When one added water molecule, intact or split into two hydroxyls, in amorphous Ga-Zn oxide (Ga:Zn = 1:1) (Fermi level at the conduction band minimum, against water vapour) is calculated with HISS (remark: a learned potential made the glass; not checked against measurements, and a related check on crystals missed; without dispersion), the standard deviation of the hydroxyl-pair formation energy over sites neighbouring voids, charge 0 is 0.50 eV and the SD of ΔHf over void-adjacent sites, q = 0, molecule intact is 0.20 eV. When an interstitial O2 molecule in 2:1:3 amorphous In-Ga-Zn oxide (ratio In:Ga:Zn) (Fermi level at the bottom of the conduction band, with O2 gas as the reference state) is calculated with HSE (remark: a learned potential made the glass; not checked against measurements, and a related check on crystals missed; without dispersion), the standard deviation of the defect formation energy over void-adjacent sites (q = -1) is 0.35 eV.